{"compound": "TiAl3", "space_group": "I4/mmm", "system": "Pt substituting for Al (site 4 of 5), 8.33% Pt", "method": "r2SCAN+rVV10", "density of states N(E) averaged over approximately E_F ± 0.4 eV [states/eV per atom]": 0.485}
{"compound": "Cs2BaCd2Se4", "space_group": "C2/m, No. 12", "system": "chlorine at the selenium position (ClSe) (3-fold site), substitution level 1/12", "method": "HSE06 hybrid DFT", "calculated largest eigenvalue gap in the neighborhood of the Fermi level [eV]": 1.014, "calculated E_LUMO − E_HOMO [eV]": 0.620, "net spin magnetic moment per cell [μB]": 1, "max. atomic spin moment m_s [μB]": 0.158}
{"compound": "MoRu4Al3", "space_group": "I4/mmm", "system": "Ag substituting for Ru, 1 in 16", "method": "HSE06 hybrid DFT", "density of states N(E) averaged over approximately E_F ± 0.4 eV [states/eV per atom]": 0.153}
{"compound": "Rh3Ni", "space_group": "Pmmm, No. 47", "system": "neutral nickel-on-rhodium antisite defect (NiRh) (next to 2 Ni and 10 Rh), 32-atom host supercell, Rh-rich regime", "method": "r2SCAN meta-GGA", "remark": "doubtful: the cells may differ in a second way, such as a distortion that only some of them made, so their differences needn't come from the stated change", "formation energy [eV]": -0.49}